* monoclinic BaAlBO₄ (P2₁/c): r²SCAN volumetric mass density 3.80 g/cm^3, E_hull (compound itself excluded from the hull) 108 meV per atom, energy of cohesion 6.32 eV/atom
* orthorhombic MnFeCo₆ (Amm2): r²SCAN maximum local moment m_max 3.38 μB, spontaneous magnetization 2.28 T, absolute spin polarisation at the Fermi level 59 %, E(lowest non-FM order) − E(FM) 169 meV per magnetic atom
* cubic CsPaO₃ (Pm3̄m): r²SCAN ΔE_f -3.30 eV/atom
* orthorhombic Hf₂ZrN (Cmmm): r²SCAN V/N 17.6 Å3/atom
* gadolinium aluminum garnet (Gd₃Al₅O₁₂): r²SCAN V/N 11.1 Å3/atom
* YBiO4 (P2/c): r²SCAN V/N 13.2 Å3/atom
* monoclinic AgHfF₆ (C2/m): r²SCAN volumetric mass density 4.65 g/cm^3, E_hull (compound itself excluded from the hull) 76 meV per atom, energy of cohesion 4.78 eV/atom
* rhombohedral V₃Mo₃Si₂ (R32): r²SCAN phonon-limited resistivity at 300 K along the most conductive direction (r2SCAN, with any spin-orbit correction) 37.92 uOhm cm